| Crystal | Symmetry | Case | Theory | Remark | Isotropic ²⁹Si hyperfine coupling a [MHz] | Axial ²⁹Si hyperfine coupling b (A∥ = a + 2b) [MHz] |
|---|---|---|---|---|---|---|
| diamond cubic silicon | Fd-3m | substitutional Cd atom (Cd$_\text{Si}$), charge +1, spin 3/2, about Td symmetry, nucleus: Si with 3 Si at 2.33 Å and 1 Cd at 2.58 Å, 2.58 Å from the atom with the most spin, mean of 4 alike | PBEsol on HSE06 geometries | the isotropic part lacks core polarization | -13.9 | -8.20 |